DFT results

According to HSE06 ΔSCF on r2SCAN+rVV10 geometries, a surface Ga atom (bonded to 3 O, and to Cl of the adsorbate; 0.1 Å below the adsorbate-free surface's top heavy atom; Ga-O 1.76 to 1.87 Å, Ga-adsorbate Cl 2.41 Å; one of 2 alike) beside reacted SiHCl3 (split into Cl2HSi (on Ga and O) and Cl (on Ga)) on bare (010)-oriented β-Ga₂O₃ surface (adsorbed at a surface density of 0.73 × 10¹⁴ per cm²) (remark: its lab check passed, but had no case like this; the surface is metastable, as it has a lower form; its calibration, in a metal, may not carry over; other products may be lower) has a Ga 2p3/2 core-level binding energy (CLBE, from the surface's pre-adsorption vacuum level, aligned to one measured peak) of 1123.38 eV.